Computed values

## silicon on the hafnium site near the interface of a-HfO2 on a-InGaZn4O7, 2.5 Å into the amorphous HfO2 from interface 1, at a site bonded to 7 O
r2SCAN results
remark: one site in one model; a metastable level in HSE06; includes a wider rearrangement of the stack; not converged with the cell's size; the same calculation in HSE06 missed its lab check
ε(+1/0) − E_VBM, a-InGaZn4O7: 0.55 eV

## SiMe3(NHSiMe3) adsorbed on hydroxylated monoclinic HfO2(-111), with 2.3 terminal OH, 2.3 bridging OH and 2.3 H2O per nm², coverage 0.76 per nm², intact
r2SCAN+rVV10 results
surface preparation energy (distortion to the adsorption geometry): 0.14 eV
adsorbate strain energy (distortion/interaction analysis): 0.10 eV
adsorbate-slab interaction energy, excluding deformation energies: -1.24 eV
nonlocal dispersion contribution to the adsorption energy: -0.61 eV

## gaseous SiF(NH2)2, name: diamidofluorosilicon
binary-encounter-Bethe (BEB) theory on G0W0 levels//ωB97X-D3(BJ) results
remark: this method missed its lab check
peak electron-impact TICS: 9.60 Å²

## the reactant complex of the gas-phase abstraction MoH2(EtCp)2 + NH2 → MoH(EtCp)2 + NH3, doublet
ωB97X-D3(BJ) results
d(Mo–H) for the bond broken by the reaction: 1.67 Å
Mayer bond order (MBO) of the Mo–H bond cleaved during the reaction: 0.84
N–H separation for the bond created by the reaction: 3.01 Å
MBO of the N–H bond that forms in the reaction: 0.00